DFT results

vdW-DF-C09 gives a neutral Au vacancy (next to 5 In and 3 Sb) in Au4In3Sn3Sb2 [Cm] (36-atom cell, from the pure elements) (remark: doubtful: it includes the strain energy of another functional's geometry) an E_f of 0.54 eV.

PET-OMat-S (machine-learned potential) predicts that the neutral point defect V_{N} in trigonal Mn2RuC6N6 [P-31m] (30-atom simulation cell, with respect to the elemental phases) has an E_f of 3.75 eV.

vdW-DF-C09 gives the neutral point defect V_{S} (site 2 of 3) in orthorhombic Ba2HgS3 [Pnma] (48-atom simulation cell, with respect to the elemental phases) (remark: doubtful: it includes the strain energy of another functional's geometry) an E_f of 2.80 eV.

PET-OMAD-S (machine-learned potential) gives the neutral point defect C_{i} in triclinic Hf3Ta2NbC6 [P-1] (24-atom simulation cell, with respect to the elemental phases) an E_f of 4.76 eV.